First-principles data

* NaMn<sub>2</sub>SbSe in I4mm, #107: r²SCAN maximum altermagnetic splitting ΔE<sub>max</sub> 0.57 eV, mean altermagnetic spin-splitting energy ⟨ΔE⟩ 0.225 eV, E(lowest non-altermagnetic order) − E(lowest altermagnetic order) 3.7 meV per magnetic atom
* vanadium tetrafluoride (VF<sub>4</sub>) in P2<sub>1</sub>/c, #14: r2SCAN+U maximum altermagnetic splitting ΔE<sub>max</sub> 0.03 eV, mean altermagnetic spin-splitting energy ⟨ΔE⟩ 0.011 eV, E(lowest non-altermagnetic order) − E(lowest altermagnetic order) 0.0 meV per magnetic atom